| compound | space group | functional | bulk modulus [GPa] |
|---|---|---|---|
| tetragonal GaN$_{4}$PZn$_{2}$ | I$\bar{4}$ | PET-OMAD-S (machine-learned potential) | 188 |
| tetragonal AsLi$_{2}$O$_{4}$Tl | I$\bar{4}$2m | PBEsol | 60 |
| tetragonal AsGa$_{2}$InSb$_{2}$ | I$\bar{4}$m2 | PET-MAD-S 1.6 (machine-learned potential) | 50 |
| tetragonal Ir$_{2}$Nb$_{2}$Sr | I4/mmm | HSE06 | 145 |
| LaCoPt2Al2 | Cccm | PET-OMat-S (machine-learned potential) | 133 |
| monoclinic ordered PbSe$_{0.5}$Te$_{0.25}$S$_{0.25}$ | Cm | PBEsol | 52 |
| monoclinic Nb$_{4}$Pd | C2/m | PBEsol | 190 |
| orthorhombic GePt$_{3}$Si$_{2}$Ti$_{3}$ | Imm2 | PET-OMat-S (machine-learned potential) | 159 |
| monoclinic ordered KNa$_{0.5}$Li$_{0.5}$ZnO$_{2}$ | Cm | PBEsol | 37 |
| hexagonal InN$_{2}$SZr$_{4}$ | P$\bar{6}$m2 | SevenNet-0 (machine-learned potential) | 142 |
| tetragonal LiO$_{4}$RbW | I$\bar{4}$ | PBEsol | 21 |
| monoclinic I$_{6}$Mg$_{2}$Zn | C2/m | PET-OMat-S+D3(BJ) (machine-learned potential) | 18 |
| tetragonal ordered In$_{0.4}$Ga$_{0.2}$Al$_{0.4}$N | I$\bar{4}$m2 | PET-OMAD-S (machine-learned potential) | 165 |
| cubic ordered PdIn$_{0.75}$Ga$_{0.25}$Sn | P$\bar{4}$3m | PET-OMat-S (machine-learned potential) | 74 |
| Al2Ga3N4P | Imm2 | HSE06 | 166 |
| cubic MoTiV$_{2}$ | Fm$\bar{3}$m | PBEsol | 192 |
| NiCuAg3 | Cm | PBEsol | 143 |
| tetragonal C$_{4}$Ti$_{4}$Zr | I4/m | GFN1-xTB (tight binding) | 216 |
| rhombohedral NiPdSi$_{4}$ | R$\bar{3}$m | PBEsol | 149 |
| rhombohedral CdHg$_{6}$Te$_{7}$ | R3m | PBEsol | 42 |
| tetragonal BeGeN$_{2}$ | I$\bar{4}$2d | PET-OMat-S (machine-learned potential) | 190 |
| tetragonal Na$_{2}$NiO$_{2}$Se$_{2}$Sr$_{2}$ | I4/mmm | PBEsol | 63 |
| tetragonal As$_{4}$BeMgSi$_{2}$ | I$\bar{4}$ | PET-OMAD-S (machine-learned potential) | 69 |
| tetragonal GeSiW | I4mm | MACE-MPA-0 (machine-learned potential) | 214 |